With r²SCAN ΔSCF on r²SCAN+rVV10 geometries, we obtain for a surface Ru atom (bonded to H and 9 Ru; level with the adsorbate-free surface's top heavy atom; one of 3 alike) beside reacted W(NtBu)2(NMe2)2 (split into C10H24N3W (on Ru) and C2H6N (on Ru)) on clean (0001) surface of ruthenium (coverage 0.63 per nm²) (remark: its lab check passed, but had no case like this; other products may be lower) a core-level Ru 3d5/2 binding energy (from the Fermi level, calibrated to one measured line) of 279.64 eV, a core-level Ru 3d5/2 binding-energy shift (relative to the substrate's own line) of -0.35 eV, an initial-state part of the Ru 3d5/2 shift (relative to the substrate's own line) of -0.30 eV and a final-state (screening) part of the Ru 3d5/2 shift (relative to the substrate's own line) of -0.05 eV.